Within HSE06 on r2SCAN geometries, an O atom (bonded to 1 In, 1 Ga and 1 Zn; 2.95 Å from the defect) at an O vacancy holding two H (charge 0; as two H on metals; the missing O was bonded to 2 Ga and 2 Zn; nearest metals Ga at 1.8 Å, Zn at 2.1 Å, Ga at 2.7 Å, Zn at 2.7 Å and Zn at 3.6 Å) in underdense amorphous InGaZnO4 of density 5.24 g/cm³ (remark: such values missed their lab check; a learned potential made the glass; includes a lasting rearrangement of the glass) is found to have a ¹⁷O quadrupolar coupling constant C_Q of 4.95 MHz.